Calculated properties

We ran HSE06 on hafnium on the lanthanum site next to hafnium on the lanthanum site in A-La2O3 (charge +1, spin 1/2, about C1 symmetry, nucleus: La with 7 O at 2.39 to 2.63 Å, 4.01 Å from the atom with the most spin) (remark: this charge is never the stable one; the isotropic part lacks core polarization) and found that its eigenvalue of the ¹³⁹La hyperfine interaction tensor with the smallest absolute value is 19.0 MHz, its middle eigenvalue of the ¹³⁹La hyperfine interaction tensor (ordered by absolute value) is 19.9 MHz and its lanthanum-139 principal hyperfine constant Azz (largest in magnitude) is 21.0 MHz.